When As_Ti in B2 TiRu [No. 221] (sublattice concentration 1/16) is calculated with PBEsol, the substitution energy E_sub is 0.72 eV. We ran PET-OMat-S (machine-learned potential) on Ni3InAl2 [P4/mmm] and found that its C44 is 80.07 GPa, its Hill-averaged Poisson ratio is 0.303, its speed of sound (longitudinal, polycrystalline) is 5.537 km s⁻¹, its shear sound speed (polycrystalline) is 2.942 km s⁻¹ and its Debye temperature from elastic wave velocities is 414.2 K. When V_Ag^0 in Ag1 Ba2 Ge3 Zn4 [No. 115] (40 atoms per supercell) is calculated with rev-vdW-DF2, the electronic DOS in a window of about ±0.4 eV centered on the Fermi energy is 0.318 states/eV per atom. We ran HSE12s on a (110)-oriented surface of Ag1 Hf1 Zr2 [No. 123] (film 4.4 angstroms in thickness) and found that its work function φ is 3.94 eV. We ran r²SCAN+SOC on Si_Al in Al1 Ca2 O4 [No. 139] (sublattice concentration 1/5) and found that its electronic DOS in a window of about ±0.4 eV centered on the Fermi energy is 0.650 states/eV per atom. When Pt_Pb in rutile lead dioxide (sublattice concentration 1/8) is calculated with PBEsol (remark: doubtful: the cell isn't fully relaxed), the substitution energy E_sub is 1.04 eV. When V_Cs^0 in Cs1 Cu2 K3 P2 [No. 6] (pure-element reservoirs, 32-atom supercell) is calculated with r²SCAN+D4 (remark: doubtful: it includes the strain energy of another functional's geometry), the E_form is 0.94 eV. When Cr2 Mn1 O8 W1 [No. 65] is calculated with PET-OMat-S (machine-learned potential) (remark: not the ground state), the lowest optical phonon frequency at Γ (imaginary shown as negative) is -44.25 cm⁻¹. When Fe_Nb (site 2 of 2) in Mo1 Nb2 S8 Ta1 [No. 1] (sublattice concentration 1/4) is calculated with HSE06 (remark: doubtful: it includes the strain energy of another functional's geometry), the substitution energy E_sub is 3.49 eV. When Nb5AlSn2 [I4/mcm] is calculated with PET-OMat-S (machine-learned potential), the V/N is 18.8 Å³/atom. When CsRb3Li2Sb2 [Pm] is calculated with PBEsol, the V/N is 39.2 Å³/atom. When Al1 Fe1 Ga1 [No. 107] is calculated with PBEsol (remark: without LO-TO splitting), the highest-frequency Γ mode without LO–TO splitting is 380 cm⁻¹.